Calculated properties

[RPBE at r²SCAN's lattice] 4H-SiC [P63mc], Al on Si's site next to C on Si's site, 4H polytype, charge -1, C1 symmetry: mean separation of the defect's carbon atom from 3 neighbouring carbon atoms = 1.653 Å